Rb₄AuH₂F in P2/m; r2SCAN+rVV10; mean Bader atomic volume of rubidium 29.8 Å3; mean Bader atomic volume of gold 44.7 Å3; mean Bader atomic volume of hydrogen 21.8 Å3; mean Bader atomic volume of fluorine 21.3 Å3
YAuZn₄ in Cmcm; DFT (r2SCAN); mean Bader atomic volume of yttrium 16.0 Å3; mean Bader atomic volume of gold 23.8 Å3; mean Bader atomic volume of zinc 16.8 Å3
Cr₅GeB₂ in I4/mcm; DFT (r2SCAN); mean Bader atomic volume of chromium 10.3 Å3; mean Bader atomic volume of germanium 16.8 Å3; mean Bader atomic volume of boron 9.7 Å3
Mn(O₂)F₄ in P1̄; r2SCAN+rVV10; mean Bader atomic volume of manganese 6.8 Å3; mean Bader atomic volume of oxygen 12.9 Å3; mean Bader atomic volume of fluorine 13.8 Å3
Sb₂Se₃ (antimony(III) selenide) in Fdd2; r2SCAN+rVV10; mean Bader atomic volume of antimony 24.1 Å3; mean Bader atomic volume of selenium 31.3 Å3
Ac2InCrS6 in P21/c; DFT (r2SCAN); mean Bader atomic volume of indium 14.7 Å3; mean Bader atomic volume of chromium 10.0 Å3; mean Bader atomic volume of actinium 23.7 Å3; mean Bader atomic volume of sulfur 26.5 Å3
Ti₁₂SnBi₃ in Pmmm; DFT (r2SCAN); mean Bader atomic volume of titanium 14.9 Å3; mean Bader atomic volume of tin 28.9 Å3; mean Bader atomic volume of bismuth 30.1 Å3
Y₆Co₂Ir in C2/m; DFT (r2SCAN); mean Bader atomic volume of yttrium 19.8 Å3; mean Bader atomic volume of cobalt 26.0 Å3; mean Bader atomic volume of iridium 40.4 Å3
C₂₆H₃₈N₄NiO₄ in P1̄; r2SCAN+rVV10; mean Bader atomic volume of nitrogen 10.2 Å3; mean Bader atomic volume of hydrogen 6.6 Å3; mean Bader atomic volume of nickel 9.3 Å3; mean Bader atomic volume of carbon 9.0 Å3; mean Bader atomic volume of oxygen 13.9 Å3
ZrPtAl in P6̄2m; DFT (r2SCAN); mean Bader atomic volume of zirconium 13.9 Å3; mean Bader atomic volume of platinum 31.4 Å3; mean Bader atomic volume of aluminum 7.9 Å3
Ru₄ZnAl₅ in P4/mmm; DFT (r2SCAN); mean Bader atomic volume of ruthenium 22.5 Å3; mean Bader atomic volume of zinc 16.1 Å3; mean Bader atomic volume of aluminum 5.8 Å3
CaRu₂Sn₂B in P4/mmm; DFT (r2SCAN); mean Bader atomic volume of calcium 14.4 Å3; mean Bader atomic volume of ruthenium 18.3 Å3; mean Bader atomic volume of tin 24.6 Å3; mean Bader atomic volume of boron 10.3 Å3
CuV₅O₁₂ in C2; r2SCAN+U; mean Bader atomic volume of copper 10.4 Å3; mean Bader atomic volume of vanadium 7.6 Å3; mean Bader atomic volume of oxygen 15.5 Å3
Nb₆NiRu in Pm3̄; DFT (r2SCAN); mean Bader atomic volume of niobium 15.9 Å3; mean Bader atomic volume of nickel 16.9 Å3; mean Bader atomic volume of ruthenium 21.2 Å3
Tl₃Y₂PuS₆ in C2/m; r2SCAN+rVV10; mean Bader atomic volume of thallium 29.7 Å3; mean Bader atomic volume of yttrium 14.5 Å3; mean Bader atomic volume of plutonium 20.4 Å3; mean Bader atomic volume of sulfur 29.2 Å3
C9H12N2O5 in C2; r2SCAN+rVV10; mean Bader atomic volume of carbon 7.4 Å3; mean Bader atomic volume of hydrogen 4.6 Å3; mean Bader atomic volume of oxygen 17.0 Å3; mean Bader atomic volume of nitrogen 13.6 Å3